{"formula": "Pd3MnCa2As4", "sg": "P-4m2, #115", "case": "Zr substituting for Ca, substitution level 1/8", "xc": "r2SCAN+rVV10", "remark": "doubtful", "net spin moment of the cell [μB]": 16.3}
{"formula": "Al5Mo", "sg": "P6_322, #182", "xc": "vdW-DF3-opt2", "density of states within about 0.4 eV of the Fermi level [states/eV per atom]": 0.201}
{"formula": "AlAgO2(100) slab", "sg": "Pna2_1, #33", "case": "5.3 Å thick film", "xc": "HISS+SOC", "remark": "doubtful: it includes the strain energy of another functional's geometry", "surface energy [J/m²]": 0.66}
{"formula": "Ta3Zr5C4", "sg": "Cm, #8", "xc": "DFT-r2SCAN", "remark": "doubtful: the cell and its end members may not have kept one structure", "energy of mixing from Ta2C and Zr2C in the P-3m1 structure [meV/atom]": 53.05}